## Si(100)-(2×1) surface made up of H–Si–Si–OH dimers with all OH groups on one side of the row, band of the Si-O stretch of OH bonded to Si (one mode per cell) at the reacting site before the step O-H* + MoO2Cl2 → O-MoO2Cl* + HCl, 1.2 nm² cell
DFT-PBEsol results
remark: not checked against measurements
IIR per cell (E ⊥ surface): 59 km/mol

## amorphous SiO2 with 4.1 OH per nm², band of the Si-Cl stretch of Cl bonded to Si (mixed with the skeletal bend at Si bonded to two C, Cl and O; one mode per cell) at the reacting site after the step O-H* + SiMe3Cl → O-SiMe2Cl* + CH4, 1.5 nm² cell
rev-vdW-DF2 results
remark: not checked against measurements; one small patch, and a learned potential made the glass; the product may have lower forms; less sure, as it couples to atoms that were held
IIR per cell (E ⊥ surface): 2.9 km/mol

## β-Si3N4(0001) covered with OH (6.0 nm⁻²) and NH (6.0 nm⁻²), band of the N-H stretch of hydrogen-bonded NH bonded to two Si (9 modes per cell), 1.5 nm² cell
DFT-PBEsol results
remark: not checked against measurements; rough, from few k-points
IIR per cell (in-plane, x + y): 6500 km/mol

## hydroxylated α-Al2O3(0001), with 15.3 bridging OH per nm², band of the O-H stretch of OH bonded to two Al (the higher in wavenumber of 2 such; 3 modes per cell) at the reacting site before the step O-H* + HfI4 → O-HfI3* + HI, 1.4 nm² cell
DFT-PBEsol results
remark: not checked against measurements; rough, from few k-points
IIR per cell (in-plane, x + y): 13 km/mol